Calculated properties

Q: What does mBEEF give for Sn3Si4C3 (space group R3m) (ε_biax = +2% in the (0001) plane) (remark: doubtful)?
A: The density of states within about 0.2 eV of the Fermi energy is 0.082 states/eV per atom.

Q: What does r2SCAN+SOC give for In2Ga2NSb3 (space group P3m1) (+2.4% shear deformation between [11-20] and [0001])?
A: The density of states within about 0.2 eV of the Fermi energy is 0.129 states/eV per atom.

Task: estimate the WC result for La2CuGa (space group Pmm2).
Answer: density of states within about 0.2 eV of the Fermi energy 0.728 states/eV per atom and ⟨vF⟩ 2.989 10⁵ m/s

Task: estimate the GGA-PBEsol result for Ir3Ga (space group P4/mmm).
Answer: density of states within about 0.2 eV of the Fermi energy 0.831 states/eV per atom, ⟨vF⟩ 4.436 10⁵ m/s, Hill shear modulus 113.2 GPa, E_VRH 301.4 GPa, C11 557.8 GPa and C12 145.5 GPa

Q: What does r2SCAN+rVV10 give for PbCd2SeTe2 (space group P3m1)?
A: The density of states within about 0.2 eV of the Fermi energy is 0.070 states/eV per atom.

Task: estimate the optB86b-vdW result for Ir3Zn (space group P-6m2) (lattice fixed to that of Co3Zn).
Answer: density of states within about 0.2 eV of the Fermi energy 0.678 states/eV per atom and ⟨vF⟩ 5.311 10⁵ m/s

Task: estimate the LDA result for Si5C (space group P3m1) (ε_biax = -1.6% in the (0001) plane).
Answer: density of states within about 0.2 eV of the Fermi energy 0.168 states/eV per atom, strain energy 5.213 meV per atom and average in-plane stress (tensile positive) -2.880 GPa

Q: What does WC give for Mg2IrCu3 (space group R-3m)?
A: The density of states within about 0.2 eV of the Fermi energy is 0.427 states/eV per atom.